Simulation summary

monoclinic Ag2InGaTe2Se2 in C2, Ga self-interstitial; a hydrogen-like model (on r2SCAN+rVV10's band mass) (remark: a hydrogen-like estimate); donor level below the CBM: 0.01 eV
orthorhombic AuInSe2 in Ibam; HSE06 hybrid DFT; calculated E_gap: 2.10 eV
orthorhombic Na3Sr2SbO6 in Fddd; HSE06 hybrid DFT; calculated minimum direct band gap: 4.17 eV; calculated energy gap including spin-orbit interaction: 4.03 eV
Mo2RhB2 in Pnnm, (110) surface; r2SCAN meta-GGA; work function φ: 4.23 eV